DFT results

OFR2 run on GePd2Si(110) surface (P4mm, No. 99), 19.3 Å slab (remark: doubtful: it includes the strain energy of another functional's geometry) finished: surface energy = 0.80 J/m²
SOGGA run on Mn2Ta3W(101) surface (P4/mmm, No. 123), 11.7 Å slab (remark: doubtful: it includes the strain energy of another functional's geometry) finished: surface energy = 3.65 J/m²
PBEsol run on BiIrP(010) surface (P2_1/c, No. 14), 9.4 Å slab finished: surface energy = 1.22 J/m²
vdW-DF-C09 run on AgCu(100) surface (P4/nmm, No. 129), 7.1 Å slab (remark: doubtful: it includes the strain energy of another functional's geometry) finished: surface energy = 1.84 J/m²
r2SCAN+rVV10 run on CuNi3Sn3(010) surface (Cm, No. 8), 6.1 Å slab finished: surface energy = 1.32 J/m²
LDA run on YZrCo2 (P4/mmm), (110) surface, 4.5 Å film (remark: doubtful: it includes the strain energy of another functional's geometry) finished: surface energy = 1.45 J/m²
r2SCAN run on AgBa2O6Sb(100) surface (I4/m, No. 87), 11.2 Å slab finished: surface energy = 1.06 J/m²
PBEsol run on PSr2(10-11) surface (R-3m, No. 166), 11.2 Å slab finished: surface energy = 0.50 J/m²